crystal; symmetry; theory; result
Ca2Pd2Ag; Immm; r2SCAN; "u_rms(Ca) along a at 298 K 0.116 Å; square root of the b-axis mean-square displacement of Ca at 298 K 0.113 Å; square root of the c-axis mean-square displacement (MSD) of Ca at 298 K 0.102 Å; u_rms(Pd) along a at 298 K 0.106 Å; square root of the b-axis mean-square displacement of Pd at 298 K 0.109 Å; square root of the c-axis mean-square displacement (MSD) of Pd at 298 K 0.110 Å"
Sr4SbAsO; I4mm, no. 107; r²SCAN+rVV10; "square root of the c-axis mean-square displacement (MSD) of Sr at 298 K 0.110 Å; u_rms,⊥c(Sr, 298 K) 0.110 Å; square root of the c-axis mean-square displacement (MSD) of Sb at 298 K 0.086 Å; u_rms,⊥c(Sb, 298 K) 0.100 Å; square root of the c-axis mean-square displacement (MSD) of As at 298 K 0.091 Å; u_rms,⊥c(As, 298 K) 0.105 Å"